Calculated properties

| compound | space group | case | theory | remark | result | experimental value |
|---|---|---|---|---|---|---|
| orthorhombic gallium aluminum arsenide GaAl2As3 | C222, orthorhombic | at the lattice parameters of GaAl2P3 | HSE06 | - | computed smallest direct gap 1.912 eV | - |
| Cd2Zn5Se7 | R3m | on the lattice of Cd2Zn5S7 | HSE06 | - | computed smallest direct gap 2.220 eV | - |
| chalcopyrite ZnSnP2 | I-42d | - | WC | - | computed smallest direct gap 0.847 eV | band gap 1.66 eV (chalcopyrite, at Γ) |
| AlBAs2 | P-4m2 | -0.8% uniaxial strain along [001] | HSE06 | - | computed smallest direct gap 1.412 eV | - |
| rhombohedral ordered Mg0.6Hg0.4Se | R3m, rhombohedral | at the lattice parameters of Cd3Hg2Se5 | r2SCAN+rVV10 | - | computed smallest direct gap 0.730 eV | - |
| monoclinic magnesium zinc tin oxide Mg3Zn3SnO8 | C2/m, monoclinic | at the lattice parameters of Mg3Zn3GeO8 | DD-RSH-CAM | - | computed smallest direct gap 5.756 eV | - |
| CsRb2Br3 | P-3m1 | - | LDA | - | computed smallest direct gap 3.844 eV | - |
| Sn3GeS2Se6 | P3m1 | -2.4% uniaxial strain along [1-100] | HSE12 | - | computed smallest direct gap 1.231 eV | - |
| trigonal strontium lead sulfide Sr2PbS3 | P-3m1, trigonal | - | HISS | - | computed smallest direct gap 3.080 eV | - |
| monoclinic sodium lanthanum silver telluride NaLa2AgTe4 | P2/m, monoclinic | - | r2SCAN | - | computed smallest direct gap 1.730 eV | - |
| rhombohedral MgZn4S3Se2 | R3m, rhombohedral | +3.6% uniaxial strain parallel to [1-100] | evGW0@PBEsol | - | computed smallest direct gap 2.754 eV | - |
| rhombohedral scandium gallium aluminum nitride Sc3Ga2Al2N7 | R-3m, rhombohedral | - | TASK | - | computed smallest direct gap 1.919 eV | - |
| cubic TiNH | F-43m, cubic | under +4.5% shear between [001] and [110] | HSE03 | - | computed smallest direct gap 1.396 eV; energy relative to the unstrained cell 2.119 meV/atom; shear stress 1.952 GPa | - |
| orthorhombic lithium magnesium iodide Li2MgI4 | Cmmm, orthorhombic | at the lattice parameters of Li2CdI4 | HSE06 | - | computed smallest direct gap 4.490 eV | - |
| trigonal Ge6SSe4Te | P3m1, trigonal | - | TPSSh | doubtful | computed smallest direct gap 0.613 eV | - |
| Al3GaSb2Bi2 | Fmm2 | -2% uniaxial strain along [010] | CAM-B3LYP+SOC | - | computed smallest direct gap 2.415 eV; energy relative to the unstrained cell 3.454 meV/atom; uniaxial stress, positive in tension -1.832 GPa | - |
| rhombohedral MgLu2GeO6 | R3, rhombohedral | at the lattice parameters of MgIn2GeO6 | HSE06 | - | computed smallest direct gap 6.235 eV | - |
| A-La2O3 | - | - | rVV10 | - | computed smallest direct gap 3.835 eV | La2O3 (C-form, Ia-3): optical gap 5.6 eV (film, onset of strong absorption, UV absorption edge) |
| tetragonal ordered CdSe0.5Te0.5 | I-42d, tetragonal | external pressure of 2 GPa | HSE06 | - | computed smallest direct gap 1.525 eV | - |
| monoclinic PbCd2SeTe2 | Cm, monoclinic | - | MS2 | - | computed smallest direct gap 1.678 eV | - |
| trigonal Ti3TeO5 | P31m, trigonal | - | LDA+U | - | computed smallest direct gap 1.683 eV | - |
| trigonal Cs3FCl2 | P-3m1, trigonal | - | HSE06 | - | computed smallest direct gap 6.296 eV | - |
| rhombohedral CsLuSTe | R3m, rhombohedral | - | PBEsol | - | computed smallest direct gap 1.582 eV | - |
| orthorhombic In3BAs4 | Pmm2, orthorhombic | - | r2SCAN+SOC | doubtful: the gap is so narrow that the bands may be crossed or inverted | computed smallest direct gap 0.035 eV | - |